Simulation summary

We ran transition-state theory on r2SCAN+rVV10 on the reaction O-[C4H12NSi]* + Hf(OiPr)4 → O-Hf(OiPr)3* + [C4H12NSi]OiPr (Hf(OiPr)4 = tetraisopropoxohafnium) at a full inhibitor layer of bis(dimethylamino)dimethylsilane (bound by SiMe2(NMe2)2 + H* → SiC4H12N* + C2H7N; 2.1 per nm²), less one molecule per cell, on amorphous SiO2 with 4.1 OH per 100 Å² of surface (lateral cell area 1.45 nm², under 10 Pa of gas) (remark: not checked against measurements; an unconfirmed saddle; crowded by its periodic images; one patch of a glass that a learned potential made; the reference layer relaxed to a lower form; the slab has a lower form; with estimated vibrations) and found that its log10 of the forward prefactor in s⁻¹ at 250 °C, with the adsorbed state as the initial state is 11.5 and its log10(k/s⁻¹) from the adsorbed state at 250 °C is -2.8.
We ran ωB97M-V//r2SCAN+rVV10 on the reaction O-H* + Mo(cht)(CO)3 → O-Mo(CO)3(cht·H)* (Mo(cht)(CO)3 = tricarbonyl(cycloheptatriene)molybdenum) on amorphous Ta2O5 with 4.7 OH per 100 Å² of surface (1.27 nm² periodic slab model) (remark: r2SCAN+rVV10 missed its lab check on barriers; one patch of a glass that a learned potential made; the saddle may be that of another motion; the slab has a lower form) and found that its activation barrier from the adsorbed state is 1.62 eV and its apparent activation energy relative to the separated reactants is 0.19 eV.
We ran r2SCAN+rVV10 on BuOH adsorbed on β-Si3N4(0001) with 6.0 F and 6.0 NH per nm² (coverage 0.67 per nm², intact) and found that its net QTAIM charge of the adsorbate is 0.03 e and its adsorption-induced vacuum level shift is -0.31 eV.
We ran DD-PBE0 on r2SCAN+rVV10 geometries on rutile TiO2 with 1 In for Ti and 1 Ta for Ti in 8 formula units (lowest arrangement found, stress-free, space group P1) (remark: not checked against measurements; functionals give different space groups) and found that its computed bandgap is 3.34 eV.
When S in place of one Rh atom 0.7 Å below the stepped Rh(211) surface (S relaxes off the site) is calculated with rev-vdW-DF2 (remark: this method missed its lab check on pure metals; metastable, as a structure with a displaced host atom lies over 1 eV lower), the S_Rh defect formation energy with chemical potentials from gas-phase H2S minus H2 for S and the elemental solid for Rh is -0.92 eV.
We ran rev-vdW-DF2 on the reaction AlH(CH3)* → AlH* + CH3* on Al-terminated Al3Ti(110) (remark: the saddle is mainly another motion than the bond's breaking) and found that its r(Al···C) of the scissile bond in the transition structure is 2.07 Å, its imaginary frequency of the transition state (magnitude, rigid slab) is 73 cm⁻¹, its net Bader charge of the adsorbate at the transition state is -0.32 e and its ZPE(TS) − ZPE(reactant state) is -0.04 eV.
We ran ωB97M-V/SMD//B3LYP-D4 with 12 explicit outer waters on [La(HO2)2(H2O)5]+ in water (tricapped trigonal prismatic, singlet, ligand bound by 2 O and 2 OH, protonated at coordinated O ×2; ligand, in any protonation state: peroxide) and found that its Σq_IAO(outer H2O) is 0.24 e.
We ran PBE0-D3(BJ)/SMD//B3LYP-D4 on the aqueous cleavage of the Si-H bond of Si-H on the dimer of a nine-atom cage cut from Si(100) and capped with H (a cluster model of silicon) by OH⁻ (extra explicit waters: 3, etchant: 1 M, mechanism: associative) (remark: this method missed its lab check; the change with temperature is unreliable) and found that its log10 k (Eyring, per bond, k in s⁻¹, 80 °C, 1 M etchant) is 0.8.